Hf3ZrO8 [P1, No. 1], shear strain of +1.5% between the [010] and [001] directions / DFT-PBEsol / mean electron mass: 1.34 m_e
CdZnGeO4 [Imma, No. 74] / DFT (LDA) / mean electron mass: 0.20 m_e
SiPS3, sheet / optB86b-vdW / mean electron mass: 1.18 m_e
Sc2H3Br3 [R32, No. 155] / r²SCAN+D3(BJ) / mean electron mass: 0.87 m_e
HfWO5 [Pmn2_1, No. 31] / DFT-PBEsol / mean electron mass: 0.67 m_e
NaBiO2 [C2/c, No. 15], uniaxially strained by +1.5% along [001] / PBE+D4 / mean electron mass: 0.37 m_e
Ge2PBr, two-dimensional structure, uniaxially strained by +2.4% along a shortest lattice vector, transverse dimensions unchanged / DFT-PBE / mean electron mass: 0.18 m_e
YAlGa2N4 [R3m, No. 160], in the unit cell of YScGa2N4 / optB88-vdW / mean electron mass: 0.28 m_e
Sn3S2Se4 [P3m1], +1.5% uniaxial strain along [1-100], other dimensions held / PBE+D3(BJ) / mean electron mass: 0.30 m_e
ZrP2S6 [Fdd2, No. 43], in the unit cell of TiP2S6 / DFT-PBEsol / mean electron mass: 1.16 m_e
CaPbHf2O6 [Pmm2, No. 25] / WC (remark: doubtful) / mean electron mass: 0.87 m_e
La5YO9 [R3] / DFT-PBE (remark: doubtful) / mean electron mass: 1.36 m_e